When a freestanding nanowire (growth direction [111], diameter 0.81 nm) of RuAl [Pm-3m] (periodic Al10Ru10 cell of 20 atoms, current parallel to the wire at 300 K, weighted by atomic-sphere projections) is calculated with DFT-r2SCAN (remark: magnetic here, unlike the bulk, perhaps spuriously; functionals differ widely on its moments; another spin state competes; very sensitive to the Fermi level), the share of the ballistic conductance (on the undercoordinated atoms) is 84.0 %.
We ran DFT-r2SCAN on a freestanding 1.22-nm-thick (11-20)-oriented thin film of Ru [P6_3/mmc] (9 ML, T = 300 K, I ∥ [0001], atomic-sphere projection) (remark: magnetic here, unlike the bulk, perhaps spuriously; functionals differ widely on its moments) and found that its share of the ballistic conductance (layer 1 from the top) is 13.5 %, its share of the ballistic conductance (layer 2 from the top) is 11.2 %, its share of the ballistic conductance (layer 3 from the top) is 10.0 %, its share of the ballistic conductance (layer 4 from the top) is 10.0 % and its share of the ballistic conductance (layer 5 from the top) is 10.4 %.